Computed values

Within r2SCAN on HSE06 geometries, an In-for-Sn substitution in rutile SnO2 (charge +1, spin 1, about C2v symmetry, nucleus: Sn with 6 O at 2.06 to 2.07 Å, 3.73 Å from the atom with the most spin, mean of 2 alike) (remark: the isotropic part lacks core polarization) is found to have an isotropic ¹¹⁹Sn hyperfine coupling a of 11.5 MHz and an axial ¹¹⁹Sn hyperfine coupling b (A∥ = a + 2b) of -0.23 MHz.